crystal; symmetry; case; method; remark; result
alpha-aluminium oxide; -; complex of a native O interstitial and Y replacing Al (O_i–Y_Al), charge +2, spin 1, about C1 symmetry, nucleus: O with 4 Al at 1.87 to 1.99 Å, 2.48 Å from the atom with the most spin; r²SCAN on HSE06 geometries; -; "quadrupole coupling eQVzz/h of ¹⁷O 1.29 MHz; net spin on the atom (in its Voronoi cell) 0.080 electrons"
rutile titania; -; complex of a H interstitial and Al replacing Ti (H_i–Al_Ti), charge +1, spin 1/2, about C1 symmetry, nucleus: O with 3 Ti at 1.95 to 2.00 Å, 2.77 Å from the atom with the most spin; r²SCAN on HSE06 geometries; -; "quadrupole coupling eQVzz/h of ¹⁷O 1.51 MHz; net spin on the atom (in its Voronoi cell) 0.029 electrons"
monoclinic zirconium oxide; -; complex of Nb replacing Zr and Hf replacing Zr (NbZr–HfZr), charge -1, spin 1, about C1 symmetry, nucleus: O with 3 Zr at 2.15 to 2.23 Å and 1 Nb at 2.28 Å, 2.28 Å from the atom with the most spin; r²SCAN on HSE06 geometries; -; "quadrupole coupling eQVzz/h of ¹⁷O 0.42 MHz; net spin on the atom (in its Voronoi cell) 0.046 electrons"
ordered Hf0.5Zr0.5O2; Pc; complex of Sc replacing Hf and La replacing Hf (ScHf–LaHf), polar orthorhombic phase, Hf and Zr in alternate (001) planes, charge -1, spin 1/2, about C1 symmetry, nucleus: O with 1 O at 2.08 Å, 2 Zr at 2.17 to 2.29 Å, 1 Hf at 2.20 Å and 1 Sc at 2.31 Å, 2.08 Å from the atom with the most spin; r²SCAN on HSE06 geometries; this charge is never the stable one; "quadrupole coupling eQVzz/h of ¹⁷O -6.15 MHz; net spin on the atom (in its Voronoi cell) 0.390 electrons"
monoclinic hafnium dioxide; P2_1/c; complex of Ti replacing Hf and S replacing O (TiHf–SO), charge -1, spin 1/2, on the O site with 3 Hf at a mean 2.08 Å, about C1 symmetry, nucleus: O with 3 Hf at 2.04 to 2.12 Å, 2.97 Å from the atom with the most spin; r²SCAN on HSE06 geometries; -; "quadrupole coupling eQVzz/h of ¹⁷O 2.51 MHz; net spin on the atom (in its Voronoi cell) 0.014 electrons"
beta-gallia; -; K replacing Ga (KGa), charge +1, spin 3/2, on the Ga site with 4 O at a mean 1.84 Å, about C1 symmetry, nucleus: O with 2 Ga at 1.98 to 1.99 Å and 1 K at 2.22 Å, with the most spin; r²SCAN on HSE06 geometries; a lower, rearranged state exists; "quadrupole coupling eQVzz/h of ¹⁷O -12.3 MHz; net spin on the atom (in its Voronoi cell) 0.807 electrons"
quartz (silicon dioxide); P3_221; complex of Ga replacing Si and As replacing Si (GaSi–AsSi), charge -1, spin 1/2, about C1 symmetry, nucleus: O with 1 Si at 1.62 Å and 1 As at 1.88 Å, 1.88 Å from the atom with the most spin; DD-PBE0 on HSE06 geometries; "this charge is never the stable one; the sign means little, as η is near 1"; quadrupole coupling eQVzz/h of ¹⁷O 5.36 MHz
hafnium orthosilicate; I4_1/amd; complex of F replacing O and F replacing O (FO–FO), charge +1, spin 1/2, about C2 symmetry, nucleus: O with 1 Si at 1.63 Å and 2 Hf at 2.13 to 2.31 Å, 3.22 Å from the atom with the most spin, mean of 2 alike; HSE06; "this charge is never the stable one; the sign means little, as η is near 1"; "quadrupole coupling eQVzz/h of ¹⁷O -3.04 MHz; field-gradient asymmetry η 0.90"